- Sn3Ge3Se5Te (P3m1), neutral Ge antisite on the Sn site (site 2 of 3), 36-atom cell, from the pure elements: AM05 (remark: doubtful: it includes the strain energy of another functional's geometry) formation energy 0.37 eV
- Sr2CaCu2 (P4/mbm), neutral Ar at an interstitial site, 30-atom cell: DFT-HSE06 density of states within about 0.4 eV of the Fermi level 0.555 states/eV per atom
- Mg3RhAg2(10-10) slab (P-3m1), 3.9 Å film: DFT-r2SCAN density of states within about 0.2 eV of the Fermi level 0.315 states/eV per atom
- Fe5Al6 (C2/m), Ni-for-Fe substitution (8-fold site), 1 in 15: DFT-PBEsol substitution energy -0.93 eV
- SrS3(010) slab (Aea2), 4.0 Å film: DFT-HSE06 calculated smallest direct gap 2.576 eV
- HfTi2Se(110) slab (Cmcm), 9.9 Å film: r2SCAN+SOC work function 3.30 eV
- L12 TaRh3, Mn-for-Rh substitution, 1 in 24: r2SCAN+rVV10 density of states within about 0.4 eV of the Fermi level 0.542 states/eV per atom, spin polarisation near the Fermi level 5.54 %, net spin moment of the cell 3.117 μB, largest spin moment on one atom 3.637 μB
- Y3Sc2InN6 (P2/m), C substituting for N (next to 2 Sc and 4 Y), 1 in 12: DFT-HSE06 (remark: doubtful) net spin moment of the cell 0.250 μB, largest spin moment on one atom 0.069 μB
- WNi3 (I4/mmm), (100) surface, 8.9 Å film: HISS+SOC calculated band gap 0.00 eV
- Ta3Al2C (P4132), Mo substituting for Ta, 1 in 12: PET-OMAD-S (machine-learned potential) substitution energy 0.48 eV
- HfSn4SSe9, Cl-for-Se substitution (site 2 of 9) in a sheet, 1 in 18: DFT-r2SCAN lattice constant a 3.784 Å, lattice constant b 16.89 Å, height between the outermost atoms 3.486 Å, mean distance from the doped site to its 3 nearest neighbours 2.813 Å, change in area per atom 0.867 %
- ZrCd (P4/nmm): DFT-r2SCAN density of states within about 0.4 eV of the Fermi level 0.679 states/eV per atom
- ZrTiPd (P4/mmm): MS-B86bl density of states within about 0.4 eV of the Fermi level 0.758 states/eV per atom
- ScOBr (Pmmn), sheet, 1 layer: HSEsol mean electron effective mass 1.03 electron masses
- Mg4NbSbAs6 (Cm): DFT-r2SCAN mean distance from Sb to its 4 nearest neighbours 2.590 Å, mean distance from Nb to its 4 nearest neighbours 2.478 Å
- TeAsI (C2/m), neutral vacant As site, 36-atom cell: rVV10 (remark: doubtful: the moment doesn't fit the electron count, so bands are partly filled on this k-mesh) calculated widest gap near the Fermi level 0.458 eV, calculated gap between filled and empty levels 0.000 eV
- Ti4Bi3Sb (R3): MS2 density of states within about 0.4 eV of the Fermi level 0.650 states/eV per atom
- V2MoAl (P4_2/mmc), Re-for-Mo substitution, 1 in 8: DFT-r2SCAN lattice constant a 4.784 Å, lattice constant c 4.939 Å, mean distance from the doped site to its 14 nearest neighbours 2.788 Å, change in volume per atom -0.424 %
- HfSnS2Te2 (P3m1), neutral Sn antisite on the Hf site, 24-atom cell: N12 density of states within about 0.4 eV of the Fermi level 0.293 states/eV per atom
- Y3RuAl3Sn2(10-10) slab (P-62m), 18.6 Å film: DFT-PBEsol surface energy 1.22 J/m²
- CoPSe(100) slab (Pca2_1), 11.0 Å film: r2SCAN+rVV10 surface energy 1.42 J/m²
- B2 ScZn(110) slab (Pm-3m), 11.7 Å film: DFT (LDA) (remark: doubtful: it includes the strain energy of another functional's geometry) surface energy 1.71 J/m²
- Li4Sr3Si2N6 (C2/m), P-for-N substitution (7-fold site), 1 in 18: TASK calculated widest gap near the Fermi level 3.272 eV, calculated gap between filled and empty levels 3.272 eV
- palmierite-type Ba3Nb2O8, As-for-Nb substitution, 1 in 4: DFT-PBEsol (remark: doubtful) substitution energy 3.98 eV